Simulation summary

Sr2AlNbO6 in P4/mmm
functional: GGA-PBE
remark: doubtful
direction-averaged hole mass m_h (harmonic mean): 1.259 m₀

intermetallic Li2Ni3Ga in #166, (10-10)-plane biaxial strain: +1%
functional: PET-OMat-S (machine-learned potential)
ΔE vs. the undeformed cell: 1.479 meV atom⁻¹
average in-plane stress (tensile positive): 1.774 GPa

Ga2S2Te in #109
functional: GGA-PBE
formation energy per atom: -0.57 eV atom⁻¹

lutetium yttrium aluminum oxide (LuYAl2O6) in #225, at the lattice parameters of LaYAl2O6
functional: GGA-PBEsol
calculated smallest direct gap: 2.872 eV

zinc gold gallium antimonide (Zn3Au3GaSb) in #160
functional: MACE-MPA-0 (machine-learned potential)
remark: without LO-TO splitting
highest Γ-point phonon frequency: 175 1/cm

MoRh in P4/mmm
functional: GGA-PBEsol
D(E) averaged from about 0.2 eV below to about 0.2 eV above E_F: 0.512 states/eV per atom
mean Fermi velocity ⟨v_F⟩: 7.319 10⁵ m/s
Voigt–Reuss–Hill shear modulus: 160.4 GPa
VRH Young's modulus: 408.0 GPa
ν_VRH: 0.272
v_L (polycrystal): 6.648 km s⁻¹

bismuth aluminum oxide (BiAlO3) in #140
functional: LDA
direction-averaged hole mass m_h (harmonic mean): 1.440 m₀

Ag2Ga2SeS3 in #1
functional: r²SCAN
calculated band gap E_g: 0.00 eV

Ge3Si3N8 in #6
functional: MACE-MPA-0+D3(BJ) (machine-learned potential)
average volume per atom: 11.4 Å³ per atom

scandium gallium nitride (Sc3GaN4) in #187
functional: GGA-PBEsol
average volume per atom: 12.7 Å³ per atom

Ca2FeSbO6 in #123
functional: SevenNet-0 (machine-learned potential)
remark: without LO-TO splitting
highest Γ-point phonon frequency: 749 1/cm

Eu2STe in P4/mmm
functional: GGA-PBE
bulk modulus: 40 GPa

molybdenum platinum nickel silicide (Mo2Pt4NiSi5) in #6, +2% uniaxial strain parallel to [001]
functional: r²SCAN
unit-cell parameter a: 5.477 Å
lattice parameter b: 3.380 Å
lattice constant c: 9.565 Å
density: 10.99 g/cm^3
nearest-neighbor distance averaged over all atoms: 2.423 Å
minimum first-shell coordination distance d_min of Mo: 2.474 Å

rubidium copper selenide (Rb5CuSe3) in #189, (11-20)-plane biaxial strain: +2%
functional: GGA-PBEsol
remark: doubtful
direction-averaged hole mass m_h (harmonic mean): 2.735 m₀

Pb3STe2 in #139, (001)-plane biaxial strain: +1.6%
functional: HSE03
calculated band gap E_g: 0.74 eV

GeSi3C4 in #25
functional: rev-vdW-DF2
calculated band gap E_g: 0.00 eV

WMoS2Se2 in #187, (0001) in-plane biaxial strain of +3%, no out-of-plane cell relaxation
functional: PET-OMAD-S+D3(BJ) (machine-learned potential)
lowest zone-center optical phonon frequency (negative if imaginary): 31.02 1/cm

scandium indium nitride (Sc3InN4) in #12, (001) in-plane biaxial strain of +2.25%, no out-of-plane cell relaxation
functional: GGA-PBE
lowest zone-center optical phonon frequency (negative if imaginary): 108.8 1/cm
average ε_∞: 9.842
n_∞ (orientational average): 3.137

Sc2ZnGeO6 in P-6m2
functional: rigid-ion Morse (force field)
average volume per atom: 11.5 Å³ per atom

cadmium nickel oxide (CdNi2O4) in #227, (110)-plane biaxial strain: -0.75%
functional: GGA-PBEsol
D(E) averaged from about 0.4 eV below to about 0.4 eV above E_F: 0.544 states/eV per atom
DOS spin polarization near E_F: 69.28 %
highest spin magnetic moment among all atomic sites: 0.727 μB
ΔE vs. the undeformed cell: 0.876 meV atom⁻¹
average in-plane stress (tensile positive): -1.590 GPa

intermetallic MnFeNi2 in #47
functional: GGA-PBE
D(E) averaged from about 0.2 eV below to about 0.2 eV above E_F: 0.857 states/eV per atom
DOS spin polarization near E_F: -49.51 %
highest spin magnetic moment among all atomic sites: 3.346 μB

InAgO in Pma2
functional: optB88-vdW
D(E) averaged from about 0.4 eV below to about 0.4 eV above E_F: 0.149 states/eV per atom

copper indium selenide (CuIn5Se8) in #216
functional: r²SCAN
average volume per atom: 25.5 Å³ per atom

WMoGeSi3 in #38
functional: BLYP
average volume per atom: 14.8 Å³ per atom

CuAu-ordered Ga2AsP
functional: PET-OMat-S (machine-learned potential)
average volume per atom: 22.3 Å³ per atom

B4N3P in #8, (001) in-plane biaxial strain of +1.5%, no out-of-plane cell relaxation
functional: optB88-vdW
electron effective mass: 0.46 m₀

titanium vanadium oxide (TiV3O6) in #146
functional: GGA-PBEsol
average volume per atom: 9.7 Å³ per atom

indium aluminum phosphide (In6AlP7) in #119, (001)-plane biaxial strain: +3%
functional: LDA
calculated smallest direct gap: 0.660 eV

gallium selenide (GaSe), atomically thin sheet
functional: LDA
electron affinity (EA): 3.73 eV

FePdAs2Se2 in #4
functional: PET-OMAD-S (machine-learned potential)
average volume per atom: 16.7 Å³ per atom

intermetallic CuFe2Co2Ni7 in #115
functional: MACE-MPA-0 (machine-learned potential)
bulk modulus: 194 GPa

mercury copper arsenide (HgCuAs) in #129, pressure: 3 GPa
functional: GGA-PBE
volume strain ε_V: -3.855 %